| Crystal | Space group | Theory | Result |
|---|---|---|---|
| Hf4Zr2In3C3 | C2/c | r2SCAN meta-GGA | states at the Fermi level per eV per atom of its element (Hf 5d) 0.37; states at the Fermi level per eV per atom of its element (Zr 4d) 0.39; states at the Fermi level per eV per atom of its element (In 5s) 0.029; states at the Fermi level per eV per atom of its element (In 5p) 0.11; states at the Fermi level per eV per atom of its element (C 2p) 0.028 |
| Hg4BeSe5 | I-4 | r2SCAN+SOC | valence spin splitting 0.00 meV; valence spin splitting coefficient α 0.57 eV Å; conduction spin splitting 0.00 meV; conduction spin splitting coefficient α 0.53 eV Å |
| monoclinic NpGeI₆ | C2/m | r2SCAN+rVV10 | electron mass within layers 2.4 m_e; electron density of states mass 4.2 m_e; effective density of conduction states at 300 K 2.1e+20 per cm³; distance to the next conduction band of its spin 0.10 eV; hole mass 0.86 m_e; hole mass within layers 0.64 m_e |
| monoclinic Ba₄Ag₂Au | C2/m | r2SCAN meta-GGA | shear modulus 9.2 GPa; Young's modulus 23.5 GPa; Poisson ratio 0.28; density 5.45 g/cm³; hydrostatic bulk modulus 16.4 GPa; universal anisotropy index 1.6 |
| rhombohedral Hf₂MoCr₃ | R3̄m | r2SCAN meta-GGA | states at Fermi level with spin-orbit coupling 0.57 per eV per atom |
| trigonal CsCdMn₂Br₈ | P3̄ | r2SCAN+U+rVV10 | site moments (Mn) 4.28 μB |
| rhombohedral HfNb₃Co₈ | R3m | r2SCAN meta-GGA | mean Bader charge (Hf) 1.49 e; mean Bader charge (Nb) 0.88 e; mean Bader charge (Co) -0.52 e |
| monoclinic FrTaBr₆ | C2/c | r2SCAN+rVV10 | volume 33.3 Å³/atom |